Computed values

When 3-hexyne adsorbed on amorphous Si3N4 with 4.3 NH2 and 4.3 NH per 100 Å² of surface (1.16 nm² cell) is calculated with r2SCAN+rVV10 (remark: not checked against measurements; one patch of a glass that a learned potential made; the slab has a lower form), the molecular adsorption energy (negative if bound) is -0.74 eV. When HNEt2 adsorbed on Si(100)-(2×1), with one OH and one H on each dimer, and every OH on the same side of the row (coverage 0.85 per nm², intact) is calculated with r2SCAN+rVV10, the net Bader charge on the adsorbate is 0.08 e and the vacuum level shift on adsorption is -0.44 eV. When L12 ScPt3 in Pm-3m (r2SCAN structure) is calculated with LAK + Boltzmann transport with a constant mean free path (remark: the same calculation in r2SCAN missed its lab check), the apparent carrier density from the size of the mean Hall coefficient at 295 K is 2.12 ×10²² cm⁻³ and the Hall mobility at 295 K per nm of mean free path is 2.89 cm²/(V s). When *NH2NH → *NH2N + *H on the N/Ti-terminated TiN(100) facet is calculated with r2SCAN+rVV10//rev-vdW-DF2 (remark: not checked against measurements), the reaction energy (each species adsorbed separately) is 1.05 eV.